{"compound": "rock-salt NbC", "system": "(001) surface plane, t_film = 11.1 Å", "lab value": "NbC (Fm-3m): mean surface energy 2.35 J/m²", "method": "DFT-r2SCAN", "specific surface energy [J m⁻²]": 1.55}
{"compound": "ScInO3", "space_group": "R-3", "system": "(0001) surface plane, t_film = 14.3 Å", "method": "DFT-PBEsol", "specific surface energy [J m⁻²]": 1.24}
{"compound": "Hf2NbN3", "space_group": "Immm", "system": "(001) surface plane, t_film = 9.5 Å", "method": "SevenNet-l3i5 (machine-learned potential)", "specific surface energy [J m⁻²]": 2.19}
{"compound": "ordered Ga0.8Al0.2As", "space_group": "Cm", "system": "(010) surface plane, t_film = 6.1 Å", "method": "DFT-PBE", "specific surface energy [J m⁻²]": 0.63}
{"compound": "FeSi-type OsSi", "space_group": "P2_13", "system": "(001) surface plane, t_film = 12.0 Å", "method": "DFT-PBE", "specific surface energy [J m⁻²]": 2.68}
{"compound": "CoAlO3", "space_group": "R-3", "system": "(0001) surface plane, t_film = 8.6 Å", "method": "PET-OMat-S (machine-learned potential)", "specific surface energy [J m⁻²]": 1.49}
{"compound": "ScAlO3", "space_group": "R3m", "system": "(11-20) surface plane, t_film = 11.2 Å", "method": "DFT-PBEsol", "specific surface energy [J m⁻²]": 1.36}
{"compound": "AlCu", "space_group": "R-3m", "system": "(11-20) surface plane, t_film = 6.9 Å", "method": "DFT (LDA)", "remark": "doubtful: it includes the strain energy of another functional's geometry", "specific surface energy [J m⁻²]": 1.57}
{"compound": "RuCoSi2", "space_group": "P2_1", "system": "(001) surface plane, t_film = 4.6 Å", "method": "DFT (LDA)", "remark": "doubtful: it includes the strain energy of another functional's geometry", "specific surface energy [J m⁻²]": 2.46}
{"compound": "Co3Si2", "space_group": "P-6m2", "system": "(11-20) surface, 7.5 Å film", "method": "r²SCAN+rVV10", "remark": "doubtful: it includes the strain energy of another functional's geometry", "specific surface energy [J m⁻²]": 2.21}
{"compound": "Th2Cu", "space_group": "I4/mcm", "system": "(101) surface plane, t_film = 6.7 Å", "method": "r²SCAN+D3(BJ)", "remark": "doubtful: it includes the strain energy of another functional's geometry", "specific surface energy [J m⁻²]": 1.52}
{"compound": "MgTa2O6", "space_group": "P42/mnm", "system": "(001) surface, 18.5 Å film", "method": "PET-MAD-S 1.6 (machine-learned potential)", "specific surface energy [J m⁻²]": 2.27}
{"compound": "Mg5ZnO6", "space_group": "C2/m", "system": "(100) surface plane, t_film = 6.4 Å", "method": "SevenNet-l3i5 (machine-learned potential)", "specific surface energy [J m⁻²]": 0.86}
{"compound": "ordered Hf0.5Ti0.5O2", "space_group": "P2/c", "system": "(001) surface plane, t_film = 5.1 Å", "method": "PET-OMAD-S+D3(BJ) (machine-learned potential)", "specific surface energy [J m⁻²]": 1.91}
{"compound": "Fe2ZrSi2", "space_group": "I4/mmm", "system": "(100) surface plane, t_film = 3.8 Å", "method": "DFT-PBE", "remark": "doubtful: it includes the strain energy of another functional's geometry", "specific surface energy [J m⁻²]": 2.42}
{"compound": "HfTi2N3", "space_group": "I4/mmm", "system": "(110) surface, 8.7 Å film", "method": "DFT-PBE", "remark": "doubtful: it includes the strain energy of another functional's geometry", "specific surface energy [J m⁻²]": 1.29}
{"compound": "VCoNiSi6", "space_group": "I4mm", "system": "(100) surface plane, t_film = 3.6 Å", "method": "DFT-r2SCAN", "remark": "doubtful: it includes the strain energy of another functional's geometry", "specific surface energy [J m⁻²]": 1.59}
{"compound": "CsTlClI", "space_group": "P4mm", "system": "(110) surface plane, t_film = 10.5 Å", "method": "DFT-PBE", "specific surface energy [J m⁻²]": 0.07}
{"compound": "Na2CoSnO4", "space_group": "C2/m", "system": "(010) surface, 4.7 Å film", "method": "DFT-r2SCAN", "remark": "doubtful: it includes the strain energy of another functional's geometry", "specific surface energy [J m⁻²]": 1.36}
{"compound": "ScCu2AlO4", "space_group": "C2/m", "system": "(010) surface, 4.5 Å film", "method": "MACE-MPA-0+D3(BJ) (machine-learned potential)", "specific surface energy [J m⁻²]": 1.44}
{"compound": "SiO2", "space_group": "I-4", "system": "(110) surface, 18.8 Å film", "lab value": "SiO2 (amorphous): mean surface energy 0.259 J/m² (296 K, surface enthalpy, dried precipitated silica gel, heat of solution calorimetry)", "method": "BKS (force field)", "remark": "doubtful", "specific surface energy [J m⁻²]": 2.47}
{"compound": "zinc-blende CdSe", "space_group": "F-43m", "system": "(110) surface plane, t_film = 8.7 Å", "method": "DFT-PBE", "specific surface energy [J m⁻²]": 0.26}
{"compound": "chalcopyrite CuGaSe2", "space_group": "I-42d", "system": "(110) surface plane, t_film = 4.0 Å", "method": "DFT (LDA)", "remark": "doubtful: it includes the strain energy of another functional's geometry", "specific surface energy [J m⁻²]": 0.48}
{"compound": "LaCuOSe", "space_group": "P4/nmm", "system": "(100) surface, 4.0 Å film", "method": "DFT-PBE", "remark": "doubtful: it includes the strain energy of another functional's geometry", "specific surface energy [J m⁻²]": 0.60}